{"compound": "SiO2(101) (I-42d) with a CrSi2-type NbGe2(0001) overlayer", "method": "r²SCAN+rVV10", "remark": "this method failed a lab check: work of separation", "work of separation per unit area [J m-2]": 0.98}
{"compound": "tetragonal GeO2(100) with a cubic Y3Al5O12(110) overlayer", "method": "r²SCAN+rVV10", "work of separation per unit area [J m-2]": 0.61, "interfacial dipole shift [eV]": -0.01}
{"compound": "I41md NbAs(001) on F-43m BN(110)", "method": "r²SCAN+rVV10", "remark": "this method failed a lab check: work of separation", "work of separation per unit area [J m-2]": 0.99}
{"compound": "Fd-3m ZnAl2O4(111) on P63/mmc MoSe2(0001)", "method": "r²SCAN+rVV10", "work of separation per unit area [J m-2]": 0.37}
{"compound": "tetragonal MgSiAs2(001) with a cubic InP(100) overlayer, lattice match 2", "method": "r²SCAN+rVV10", "work of separation per unit interface area [J m-2]": 2.10, "potential step due to the interface dipole [eV]": 0.04}
{"compound": "film of Ag(111) on AlPO4(10−12)", "method": "r²SCAN+rVV10", "remark": "this method failed a lab check: a work of adhesion's change between two substrates", "interface separation energy [J m-2]": 0.35, "min(W_sep, 2γ_metal) [J m-2]": 0.35, "wetting angle [degrees]": 135}
{"compound": "tetragonal ThOTe(001) with an orthorhombic Sr3P4(100) overlayer", "method": "r²SCAN+rVV10", "work of separation per unit area [J m-2]": 0.31}
{"compound": "Pnma Pt2Ge3(100) on P-3m1 PtTe2(0001)", "method": "r²SCAN+rVV10", "remark": "the work of separation and contact potential missed their lab checks", "work of separation per unit area [J m-2]": 1.00, "V_CPD [eV]": 0.14}
{"compound": "cubic Cu3TaS4(100) with a cubic Si(100) overlayer", "method": "r²SCAN+rVV10", "work of separation per unit area [J m-2]": 0.53, "interfacial dipole shift [eV]": -0.11}
{"compound": "orthorhombic RuP2(010) with a rhombohedral Al6Ge5(10-11) overlayer", "method": "r²SCAN+rVV10", "work of separation per unit area [J m-2]": 1.71, "interfacial dipole shift [eV]": -0.64}
{"compound": "rhombohedral BiFeO3(11-20) with a cubic Fe(110) overlayer", "method": "r²SCAN+rVV10", "remark": "this method failed a lab check: work of separation", "work of separation per unit area [J m-2]": 2.48}
{"compound": "Fm-3m TaN(100) on I41md NbP(001)", "method": "r²SCAN+rVV10", "remark": "the work of separation and contact potential missed their lab checks", "work of separation per unit area [J m-2]": 1.80, "V_CPD [eV]": -0.72}
{"compound": "cubic AgCl(100) with a cubic ZnGa2O4(100) overlayer", "method": "r²SCAN+rVV10", "work of separation per unit area [J m-2]": 0.82, "interfacial dipole shift [eV]": -0.39}
{"compound": "P-43m Cu3TaS4(110) on Pnna BiTaO4(010)", "method": "r²SCAN+rVV10", "work of separation per unit area [J m-2]": 0.66, "interfacial dipole shift [eV]": 3.69}
{"compound": "rhombohedral Bi2Te3(0001) with a hexagonal CuS(0001) overlayer", "method": "r²SCAN+rVV10", "remark": "this method failed a lab check: work of separation", "work of separation per unit area [J m-2]": 0.32}
{"compound": "cubic spinel ZnAl2S4(100) with a cubic ZrC(100) overlayer", "method": "r²SCAN+rVV10", "remark": "this method failed a lab check: work of separation", "work of separation per unit area [J m-2]": 0.79}